Computed values

SrLa2Cu6 (10-10) surface (P6/mmm, No. 191), d_slab = 19.1 Å by HSEsol -> calculated energy gap 0.00 eV
Zr4InC2S (P-6m2), (11-20) surface, 6.7 Å film by GGA-PBEsol -> calculated energy gap 0.00 eV
GaS2 (P-1, No. 2), two-dimensional structure, 3 layers thick by HISS -> calculated energy gap 2.66 eV
Sc3Pt4In (10-10) surface (R-3m, No. 166), d_slab = 6.6 Å by r2SCAN meta-GGA -> calculated energy gap 0.00 eV